crystal & system & theory & remark & result \\
\hline
SiH$_4$* + Cl* → SiH$_3$* + HCl* on Mo(321) (7.2 Cl/nm² precoverage) & slab cell with a surface area of 1.11 nm² & RPBE//rev-vdW-DF2 & the barrier may be far too high, as the path may not begin at the reactant's lowest pose; the layer rearranges into a higher form than its reference, and a lower one may exist; the path's real top is probably higher; a lower path, on which other bonds change too, may exist; only an estimate, as no saddle converged & reverse reaction barrier with respect to separately adsorbed products 3.20 eV \\
the reaction HF* → F* + H* on Si-terminated Mo3Si(110) precovered with 17.7 F per nm² & 1.35 nm² cell & RPBE//rev-vdW-DF2 & the surface itself rearranges; the layer rearranges into a higher form than its reference, and a lower one may exist; the barrier may be too high, as the path starts above the reactants' lowest state & reverse reaction barrier with respect to separately adsorbed products 1.74 eV \\
the reaction HCOOH* → HCOO* + H* on Ru(10-15) precovered with 2.4 Me-amd per nm² & 1.69 nm² cell, Me-amd: N,N'-dimethylacetamidinate & RPBE//rev-vdW-DF2 & - & reverse reaction barrier with respect to separately adsorbed products 1.29 eV \\
the reaction CH3CH2I* → CH2CH2I* + H* on Ir(111) precovered with 2.5 Me-amd per nm² & 1.61 nm² cell, Me-amd: N,N'-dimethylacetamidinate & RPBE//rev-vdW-DF2 & - & reverse reaction barrier with respect to separately adsorbed products 0.84 eV; transition-state energy relative to the gas-phase reactant 1.40 eV \\
reaction Si3H8* → SiH3SiH2* + SiH3* on Si-terminated PtSi(011) (axes b < a < c) precovered with 4.4 PF3 per nm² & slab cell with a surface area of 1.58 nm² & RPBE//rev-vdW-DF2 & the surface itself rearranges; the layer rearranges into a higher form than its reference, and a lower one may exist; an adsorbed state may be short-lived; the layer rearranges into a lower form than its reference; the layer has a lower arrangement that the search missed; the search may have missed a lower arrangement of the layer; only an estimate, as no saddle converged & reverse reaction barrier with respect to separately adsorbed products 0.53 eV \\
the reaction SiH2I2* → SiHI2* + H* on Si-terminated tetragonal MoSi2(112) precovered with 5.6 I per nm² & 1.24 nm² cell & RPBE//rev-vdW-DF2 & the surface itself rearranges; the layer rearranges into a higher form than its reference, and a lower one may exist; the barrier may be far too high, as the path may not begin at the reactant's lowest pose; the search may have missed a lower arrangement of the layer & reverse reaction barrier with respect to separately adsorbed products 1.24 eV \\
H$_2$O$_2$* → OOH* + H* on Rh(111) at a MeCp precoverage of 1.9 nm⁻² & slab cell with a surface area of 1.57 nm² & rev-vdW-DF2 & this method missed its lab check on clean surfaces' barriers; an adsorbed state may be short-lived & reverse reaction barrier with respect to separately adsorbed products 0.84 eV \\
reaction SiCl* → Cl* + Si* on Ru/Si-terminated CsCl-type RuSi(110) precovered with 6.2 P per nm² & slab cell with a surface area of 0.97 nm² & r²SCAN+rVV10//rev-vdW-DF2 & the same calculation in rev-vdW-DF2 missed its lab check on clean surfaces' barriers; the surface itself rearranges; the barrier may be too high, as the path starts above the reactants' lowest state & reverse reaction barrier with respect to separately adsorbed products 0.10 eV \\
SiHCl$_3$(ad) → SiHCl$_2$(ad) + Cl(ad) on Ni/Si-terminated NiSi(111) precovered with PF$_3$ at 2.6 × 10¹⁴ cm⁻² & slab cell with a surface area of 1.16 nm² & RPBE//rev-vdW-DF2 & the layer rearranges into a higher form than its reference, and a lower one may exist; the saddle is mainly another motion than the bond's breaking & reverse reaction barrier with respect to separately adsorbed products 1.92 eV; transition-state energy relative to the gas-phase reactant 1.62 eV \\
CH$_2$(ad) → CH(ad) + H(ad) on Al/Rh-terminated RhAl(110) precovered with Al(CH$_3$) at 5.9 × 10¹⁴ cm⁻² & slab cell with a surface area of 1.01 nm² & rev-vdW-DF2 & this method missed its lab check on clean surfaces' barriers; an adsorbed state may be short-lived; the surface itself rearranges; only an estimate, as no saddle converged & reverse reaction barrier with respect to separately adsorbed products 0.91 eV \\
the reaction SiH4* → SiH3* + H* on Si-terminated NbSi2(10-12) precovered with 6.5 Br per nm² & 1.53 nm² cell & RPBE//rev-vdW-DF2 & the surface itself rearranges & reverse reaction barrier with respect to separately adsorbed products 0.74 eV; transition-state energy relative to the gas-phase reactant 1.21 eV \\